Compound	Symmetry	System	Theory	Result
ordered AlTa₀.₅Nb₀.₅S₄	Immm, orthorhombic	-	GGA-PBEsol	N(E) within ~0.4 eV of E_F 0.189 states/eV per atom
Zr₂VMn	R3̄m, rhombohedral	on the lattice of Zr2VW	GGA-PBEsol	N(E) within ~0.4 eV of E_F 1.321 states/eV per atom; maximum zone-centre vibrational frequency of the computational cell 194.6 cm^-1; largest local magnetic moment (spin contribution) 2.102 μ_B
ScAgGa	Cmcm, orthorhombic	-	HSE06	N(E) within ~0.4 eV of E_F 0.488 states/eV per atom
MoRuRhSi	I4/mmm, tetragonal	-	LDA	N(E) within ~0.4 eV of E_F 0.439 states/eV per atom
MgTi₂O₄	Fd3̄m, cubic	-	GGA-PBEsol	N(E) within ~0.4 eV of E_F 0.573 states/eV per atom
HfTi₂C₃	P3m1, trigonal	-	HSE06	N(E) within ~0.4 eV of E_F 0.080 states/eV per atom
Y8Si5C	I-4	-	HSE06	N(E) within ~0.4 eV of E_F 0.266 states/eV per atom
Ag2FeBr4	Cmmm	-	WC	N(E) within ~0.4 eV of E_F 0.434 states/eV per atom; degree of spin polarisation around E_F -98.85 %; largest local magnetic moment (spin contribution) 3.376 μ_B